Calculated properties

## tetragonal TiSiO$_{4}$ in I4$_{1}$/amd, no. 141
G0W0 from r2SCAN results
computed E$_{g}$ (G0W0, as used in the ionization rates): 4.75 eV
onset energy of fast impact ionization for holes (G0W0): 6.8 eV
G0W0 electron lifetime at 15 eV above the CBM: 0.97 fs